Simulation summary

At the LDA level, ScFeRh (#74) shows a magnetic moment of 0.67 μB/atom.
According to PBEsol, the point defect Ga_Sn (site 2 of 3) in ordered Sn₀.₃₇₅Si₀.₆₂₅ (#38) (sublattice concentration 1/12) has a substitution energy of -0.42 eV.
At the AM05 level, rutile germanium dioxide(001) surface (#136) (7.2 Å thick film) shows a CBM depth below vacuum of 6.36 eV.
According to r2SCAN+rVV10, a sheet of Hf2TiSe6 (C2/m) (2 layers) has a theoretical VBM–CBM gap of 0.29 eV.
At the PBE level, the point defect S_N (site 1 of 3) in Zr₆CN₃ (#146) (sublattice concentration 1/9) shows a lattice constant a of 5.733 angstrom, a lattice constant c of 15.98 angstrom, an average of the 6 shortest interatomic distances from the doping site of 2.477 angstrom and a relative variation of the volume per atom of 2.753 %.
According to rev-vdW-DF2, a neutral Sc interstitial in ScAgGe (P31m) (27-atom cell, from the pure elements) (remark: doubtful: it includes the strain energy of another functional's geometry) has a defect formation enthalpy ΔH_f of 2.90 eV.
At the SCAN level, Hf4TaC5 (I4/m) (remark: doubtful: it includes the strain energy of another functional's geometry) shows a ΔE_f of -1.03 eV atom⁻¹.
At the r2SCAN+rVV10 level, the point defect Ga_Si (site 1 of 2) in MoSiC₂ (#156) (dopant: Ga, 12.5%) shows an average DOS within approximately ±0.4 eV of the Fermi level of 0.381 states/eV per atom.
At the PBEsol level, vacancy-ordered double perovskite cesium zirconium iodide(111) surface (20.0 Å thick film) shows a CBM depth below vacuum of 3.81 eV.
At the HSE06@PBE level, Cs₂Au₂Br₃Cl₃(110) surface (#42) (12.0 Å thick film) (remark: doubtful: the k-mesh, or the interpolation on it, may be too coarse) shows a theoretical VBM–CBM gap of 2.05 eV.
At the PBE level, the (11-20) surface of ScGaN2 (P3m1) (6.8 Å film) shows a CBM depth below vacuum of 2.51 eV.
According to PBE, Hf₂Ti₂CN(010) surface (#65) (3.8 Å thick film) has a WF of 3.66 eV.
At the LDA level, a 2D slab of indium monotelluride (#187) (2-layer-thick film) shows a directionally averaged hole effective mass (harmonic mean) of 1.304 m_0.
At the PBEsol level, the (001) surface of η-AuSn4 (Ccce) (9.7 Å film) shows a surface energy γ of 0.60 J/m2.
According to LDA, a 2D slab of antimony trisulfide (#166) (1-layer-thick film) has a VBM depth below vacuum of 6.05 eV.
At the PBE+rVV10L level, HfTaTe₄ (#10) (remark: doubtful: it includes the strain energy of another functional's geometry) shows a ΔE_f of -0.53 eV atom⁻¹.